Crystal  Space group  Theory  Remark  Magnetic moment [μ_B/atom]
ordered Ba0.5Sr1.5NBr  R-3m, rhombohedral  r²SCAN  -  0.00
BiBO3  P63  r²SCAN  -  0.00
CdCuW4Ta4  C2/m, monoclinic  r²SCAN  -  0.00
Sn3Au2RhNa3  P-62m, hexagonal  r²SCAN  -  0.00
ThSc2CsTe2  P-3m1, trigonal  r²SCAN  -  0.00
WHf2Lu2Si4  Pnma, orthorhombic  r²SCAN  -  0.00
Ta3TiCd3TlO14  R-3m, rhombohedral  r2SCAN+rVV10  -  0.00
HfZrTi6N8  Fm-3m  r²SCAN  -  0.00
SnB2F8  C2/m, monoclinic  r2SCAN+rVV10  -  0.00
Ba2P  R-3m, rhombohedral  r²SCAN  the magnetic order is undecided  0.29
SiTe2  I-42d, tetragonal  r²SCAN  -  0.00
AlPdTe2  R-3m, rhombohedral  r2SCAN+rVV10  -  0.00
CsBO2  R-3c  r2SCAN+rVV10  -  0.00
Hf2Sc5Pb2N6  P63/mmc, hexagonal  r²SCAN  -  0.00
Tl4Sr8PdNb10WO40  Pm  r2SCANh  -  0.00
Ti14Zr2ScAuCd14O48  R3, rhombohedral  r²SCAN  -  0.00